DFT results

formula	space group	case	theory	remark	result
Si-Ce co-doped m-Hf0.5Zr0.5O2 (P21/c), 3.12 cat% Si and 3.12 cat% Ce	-	zero stress, one Hf15Zr15SiCeO64 special quasirandom structure (SQS)	r²SCAN+rVV10	-	Ce effective coordination number 6.5; mean interatomic distance from Ce to its bonded neighbors 2.241 Å; O effective coordination number 3.2; mean interatomic distance from O to its bonded neighbors 2.106 Å
amorphous In-Ga oxide (In:Ga = 1:2)	-	O atom (bonded to 3 Ga at 1.85 to 1.94 Å), defect-free, quenched sample 6	LAK on r²SCAN geometries	such values missed their lab check; a learned potential made the glass	NQCC C_Q for ¹⁷O 4.06 MHz
dissociation of adsorbed CH3CCH3 into adsorbed CH3CCH2 and H on Ni/Si-terminated NiSi(010) (b < a < c setting)	-	-	harmonic transition-state theory on RPBE//rev-vdW-DF2	the barrier may be too low, as DFT didn't follow the whole path	log₁₀ of the forward rate constant kf (s⁻¹) at 200 °C 3.4; log₁₀ of the forward rate constant kf (s⁻¹) at 300 °C 5.0; log₁₀ of the forward rate constant kf (s⁻¹) at 400 °C 6.1; log10 of the reverse rate coefficient in s⁻¹ per surface site at 300 °C, for unit coverages of the reacting species 5.0
SiO2 on the polar faces of 4H-SiC (model 3)	-	Si atom (bonded to 4 C at 1.85 to 1.90 Å; 3.6 Å from the defect's centre; 5.8 Å into the 4H-SiC from the interface at the Si face (0001) of 4H-SiC) at interstitial H (charge -1; 7.0 Å into the 4H-SiC from the interface at the C face (000-1) of 4H-SiC) in a stack	HSE06 ΔSCF	atoms' shifts narrowly missed their lab check; one small model of the interface; the frozen core made Si's shifts 12% too large in test molecules	Si 2p binding energy shift with respect to the average in the interior of defect-free 4H-SiC -0.43 eV
Mg diffusion along the Ir(111)/Ti-terminated TiN(111) coincidence interface	-	lattices matched 16:13 by surface cells, in-plane rotation 13.9°, TiN lattice strained to fit by 0.8% and 0.8%	r²SCAN	this method missed its lab check; an idealized interface	energy of substitutional Mg relative to the lowest-energy Mg configuration there 0.00 eV
product complex of the gas-phase protolysis Ru(MeCp)2 + CH3OH → Ru(CH3O)(MeCp) + MeCpH	-	singlet; MeCpH: 1-methylcyclopentadiene	ωB97X-D3(BJ)	-	S − ΣS(free reactants) at 298 K, 1 bar -169.5 J/(mol K); Hirshfeld fragment charge (first reactant) 0.27 e
β-Si3N4(0001) surface with 6.0 NH2 groups and 6.0 NH groups per nm²	-	etch step (*N)SiF3 + FNO(g) → *N(NO) + SiF4(g) (FNO breaking the last Si-N back bond; once the site has reacted with 2 HF), in-plane cell area of 1.50 nm²	HSE06-D3(BJ)//r²SCAN+rVV10	-	computed electronic band gap of the thin slab prior to the step, with surface states included 4.50 eV; vacuum-aligned HOMO level of the starting slab -5.32 eV; energy of the lowest unoccupied state of the initial slab, referenced to vacuum -0.82 eV; computed thin-slab band gap including surface states after the reaction step and removal of any gaseous product 3.87 eV; vacuum-referenced energy of the slab's highest occupied state after reaction and desorption of any volatile product -5.33 eV; E_LUMO of the reacted slab (E_vac = 0, any gas product removed) -1.46 eV
Mo3Si	Pm-3n	N trapped at a vacancy of Mo, N next to 1 Si and 3 Mo, including the vacancy's formation, N taken from NH3 with release of H2, removed Mo referred to the pure element	r²SCAN	not checked against measurements	energy of solution ΔE_sol (ZPE not included) 3.84 eV; zero-point-corrected energy of solution ΔE_sol 3.39 eV
an As vacancy near the interface of Al2O3 on In-terminated InAs(001)	-	2.0 Å into the InAs from interface 1, the upper cation-terminated (001) face of InAs against Al2O3, at a site bonded to 4 In	HSE06	one site in one model; the defect moves or rebonds away from this site	total spin magnetization in charge state -1 0.00 μB; minimum indium–indium separation across the vacancy in the -1 charge state 2.84 Å
gallium zinc oxide (amorphous, 2 Ga per 1 Zn)	-	O atom (of a hydroxyl; neighbours Ga at 1.99 Å (which has 5 O), Ga at 2.01 Å (5 O); H at 0.966 Å; 0.97 Å from the defect) at interstitial H (charge -1; as a hydroxyl; nearest metals Ga at 2.5 Å, Ga at 2.5 Å, Ga at 2.6 Å, Ga at 3.0 Å and Ga at 3.1 Å)	LAK on r²SCAN geometries	such values missed their lab check; a learned potential made the glass; metals trap two of the electrons; includes a lasting rearrangement of the glass	NQCC C_Q for ¹⁷O -7.34 MHz; EFG tensor asymmetry 0.35
2H-AlN	-	Ta-for-Al substitution (Ta(Al)), charge +1, spin 1/2, about Cs symmetry, nucleus: Al with 4 N at 1.87 to 1.91 Å, 3.03 Å from the atom with the most spin	r²SCAN on HSE06 geometries	the isotropic part lacks core polarization	a_iso(²⁷Al) 41.3 MHz; ²⁷Al dipolar hyperfine coupling b (A∥ = a_iso + 2b) 1.16 MHz
B replacing one Si atom near the interface of the Si3N4/Si(001) stack after H addition	-	0.7 Å deep in Si, measured from interface 1	r²SCAN	one site in one model; includes a wider rearrangement of the stack; not checked against measurements	passivation reaction energy referenced to molecular H2 (EF at Si mid-gap, negative = exothermic) -0.48 eV